Calculated properties

## L10 PdZn in P4/mmm, #123
RPBE results
remark: not checked against measurements
Fermi surface area summed over both spins: 26.7 Å⁻²
mean Fermi velocity: 11.4 ×10⁵ m/s
density of states at the Fermi level: 0.223 states/(eV atom)

## tetragonal (P42/nmc) Hf0.5Zr0.5O2 with Sc on 6.25% of the cation sites and compensating vacancies on 1.56% of the O sites, clamped to the polar phase's (111) plane at -2% biaxial strain, in its own lowest orientation, one quasi-random Hf15Zr15Sc2O63 cell
PBEsol results
remark: not checked against measurements; the tetragonal cell is distorted, and is tetragonal only on average
shortest edge of the pseudocubic cell: 5.072 Å
middle edge of the pseudocubic cell: 5.073 Å
longest edge of the pseudocubic cell: 5.199 Å

## free pair of neutral scandium and zirconium atoms, ΔE = E_pair − ΣE_atom, lowest electronic state identified
scalar-relativistic MP2 results
remark: not checked against measurements; far from CCSD(T), as second order isn't enough
interaction energy (1.5 Å apart): 11.21 eV
interaction energy (1.6 Å apart): 5.939 eV

## clean TiN(100), surface Ti atom (bonded to 5 N, and to N of the adsorbate; 0.1 Å below the adsorbate-free surface's top heavy atom) beside reacted N2O (split into N2 (on Ti) and O (on Ti)), θ = 0.86 nm⁻²
r2SCAN ΔSCF on r2SCAN+rVV10 geometries results
remark: its lab check passed, but had no case like this; other products may be lower
core-level Ti 2p3/2 binding-energy shift (relative to the substrate's own line): 0.00 eV
initial-state part of the Ti 2p3/2 shift (relative to the substrate's own line): 0.03 eV
final-state (screening) part of the Ti 2p3/2 shift (relative to the substrate's own line): -0.03 eV

## Hf in place of one Ir atom 2.3 Å below the Al/Ir-terminated IrAl(110) surface
rev-vdW-DF2 results
height of Hf above the clean surface's top atoms: -1.90 Å
displacement of Hf from the lattice site: 0.44 Å
distance from Hf to the nearest Ir: 2.60 Å
distance from Hf to the nearest Al: 2.79 Å
Bader charge of Hf: 1.34 e
largest displacement of a host atom: 0.49 Å

## reaction Mo(CH2CHCH2)Cp(CO)2(g) + 3 CH3CH2OH(g) → Mo(s) + 8/3 CH3CHCH2(g) + 3 CH3CHO(g) + 2 CO(g)
ωB97M(2) with measured sublimation enthalpies results
remark: the same calculation in ωB97M-V missed its lab check
reaction enthalpy at 298 K: 2.21 eV

## gas-phase dissociation EtNH2 → NH2CH2CH2 + H, parent molecule: ethylamine
CCSD(T)//ωB97X-D3(BJ) results
remark: not checked against measurements
bond dissociation energy at 0 K: 4.30 eV

## gas-phase ion-pair formation e⁻ + HfCl4(py) → HfCl4⁻ + pyridine⁺ + e⁻, py: pyridine
ωB97M-V//ωB97X-D3(BJ) results
remark: not checked against measurements
thermochemical threshold energy at 0 K: 8.97 eV

## the gas-phase ion-pair formation e⁻ + GaFCl2 → GaCl2⁺ + F⁻ + e⁻
r2SCAN-D4//ωB97X-D3(BJ) results
remark: not checked against measurements
thermochemical threshold energy at 0 K: 10.09 eV

## PbTiO3(001) thin-film capacitor (polar tetragonal P4mm phase) with VN(001) electrodes at zero bias (short circuit), 17 cation planes thick, ending in PbO, rock-salt VN strained to fit the film, abrupt single-domain model
LDA on r2SCAN+rVV10 geometries results
remark: not checked against measurements; the electrode is strained by up to 5.3%; carriers spilled into the film in r2SCAN+rVV10, so barriers and fields reflect a pinned band edge, not the interface
out-of-plane electric field in the film (negative if it opposes the polarization): 0.2 MV/cm

## wurtzite gallium nitride in P6_3mc, #186, gallium–nitrogen divacancy (V_Ga–V_N), most stable geometry for each charge state
HSE06 results
remark: not checked against measurements
lowest principal value of the elastic dipole (positive if it expands the crystal) (charge 0): 8.0 eV
middle principal value of the elastic dipole (positive if it expands the crystal) (charge 0): 10.9 eV
highest principal value of the elastic dipole (positive if it expands the crystal) (charge 0): 12.0 eV

## amorphous WO3 with 4.1 OH per nm² (a model of tungsten's native oxide), (cyclopentadienyl)trimethoxohafnium adsorbed, 1.46 nm² cell
optB88-vdW//r2SCAN+rVV10 results
remark: not checked against measurements; a structure isn't fully relaxed; one patch of a glass that a learned potential made; the adsorbed molecule has a nearly broken bond
molecular adsorption energy (negative if bound): -2.01 eV

## O vacancy with 2 added F atoms near the amorphous SiO2/amorphous InGaZnO4 interface, 2.2 Å into the a-InGaZnO4 from interface 1
HISS results
remark: one site in one model; a lower structure may be missing; not checked against measurements
passivation reaction energy (negative if exothermic) exchanging atoms with F2 molecules (Fermi level at mid-gap of amorphous InGaZnO4): -5.39 eV
passivation reaction energy (negative if exothermic) from 2 HF, releasing H2 (Fermi level at mid-gap of amorphous InGaZnO4): 0.69 eV

## wurtzite AlN with Be on 4.17% of the cation sites and Hf on 4.17% of the cation sites, stress-free, one quasi-random Al44Be2Hf2N48 cell, single domain
HSE06 results
remark: not checked against measurements
piezoelectric constant e33: 1.67 C/m²
piezoelectric constant e31: -0.59 C/m²
piezoelectric constant e15: -0.29 C/m²
piezoelectric constant e31,f of a clamped film: -1.14 C/m²

## AlN (wurtzite), La content 16.7% of cation sites, (0001) film, biaxial strain ε = -1%, one Al40La8N48 quasirandom cell, lowest-lying unconstrained +P to −P path found, 48 f.u.
r²SCAN results
remark: not checked against measurements
switching barrier: 45.7 meV per formula unit

## gas-phase dissociative electron attachment e⁻ + CuCp(CNMe) → CuCp + CNMe⁻ (as loosely held pieces), CNMe: methyl isocyanide
ωB97M-V//ωB97X-D3(BJ) results
remark: not checked against measurements; far from the other functionals
thermochemical threshold energy at 0 K: 2.24 eV